Calculated properties

Q: What does PBEsol give for the band of the O-H stretch of OH bonded to Si (one mode per cell) at the reacting site before the step O-MoOCl3* + NH3 → O-MoOCl2(NH2)* + HCl (earlier: MoOCl4 binds at O-H and loses Cl as HCl) on α-cristobalite SiO2(101) surface with 4.9 single silanol groups per nm² (supercell cross-section 1.6 nm²) (remark: not checked against measurements; rough, from few k-points)?
A: The in-plane infrared intensity Ix + Iy per cell is 170 km/mol.

Task: estimate the PBEsol result for the band of the O-H stretch of OH bonded to Hf (one mode per cell) at the reacting site before the step O-H* + MoF6 → O-MoF5* + HF on hydroxylated (-111) surface of monoclinic HfO2 with 2.3 terminal OH/nm² and 2.3 bridging OH/nm² (supercell cross-section 1.3 nm²) (remark: not checked against measurements; other bonds also changed, which the equation doesn't show; rough, from few k-points).
Answer: in-plane infrared intensity Ix + Iy per cell 9.7 km/mol

Q: What does r2SCAN+rVV10 give for the band of the C-C stretch of CH3 bonded to C (mixed with the antisymmetric deformation of CH3 bonded to C; one mode per cell) at the reacting site after the step Pt(MeCp)Me3 → Pt(MeCp)Me2* + Me* on uncovered (111) face of iridium (supercell cross-section 1.0 nm²) (remark: not checked against measurements; other bonds also changed, which the equation doesn't show; the product may have lower forms)?
A: The out-of-plane IR intensity per cell is 6.5 km/mol.

Q: What does PBEsol give for the band of the N-C stretch of CH2 bonded to N and Ru (mixed with the N-C stretch of CH3 bonded to N; one mode per cell) at the reacting site after the step NMe2* → MeN=CH2* + H* (earlier: NMe2 is adsorbed alone) on bare Ru(0001) (1.0 nm² cell) (remark: not checked against measurements; the product may have lower forms)?
A: The out-of-plane IR intensity per cell is 0.9 km/mol.

Q: What does PBEsol give for the band of the bend of SiH bonded to three Si (the lower in wavenumber of 2 such; 2 modes per cell) at the reacting site after the step Ge2H6(g) → GeH3* + GeH3* (at two bonded surface atoms (bare Ge and bare Ge)) on otherwise H-covered Si(110) (1.3 nm² cell) (remark: not checked against measurements; the product may have lower forms; rough, from few k-points)?
A: The in-plane infrared intensity Ix + Iy per cell is 470 km/mol.

Q: What does PBEsol give for the band of the rock of CH3 bonded to N (the 3rd highest in wavenumber of 4 such; one mode per cell) at the reacting site after the step SiMe3(NMe2) → SiMe3* + NMe2* on uncovered (111) face of gold (supercell cross-section 1.2 nm²) (remark: not checked against measurements; the real surface's full reconstruction is left out; the product may have lower forms)?
A: The out-of-plane IR intensity per cell is 0.0 km/mol.

Q: What does rev-vdW-DF2 give for the band of the antisymmetric C-H stretch of CH3 bonded to N (mixed with the C-H stretch of CH3 bonded to N; the 3rd highest in wavenumber of 3 such; 2 modes per cell) at the reacting site after the step Hf(NMe2)4 → Hf(NMe2)3* + NMe2* on bare AlN(10-10) (0.9 nm² cell) (remark: not checked against measurements; the product may have lower forms)?
A: The out-of-plane IR intensity per cell is 31 km/mol.

Q: What does PBEsol give for the band of the antisymmetric Si-O stretch of O bonded to Ga and Si (mixed with the Ga-O stretch of O bonded to Ga and Si; one mode per cell) at the reacting site after the step O-H* + O-SiH2(NHtBu)* → (O)2SiH2* + tBuNH2 (earlier: SiH2(NHtBu)2 binds at O-H and loses NHtBu as tBuNH2) on InGaZnO4 (amorphous, surface OH: 6.9 nm⁻²) (supercell cross-section 1.2 nm²) (remark: not checked against measurements; one small patch, and a learned potential made the glass; the product may have lower forms; rough, from few k-points)?
A: The in-plane infrared intensity Ix + Iy per cell is 280 km/mol.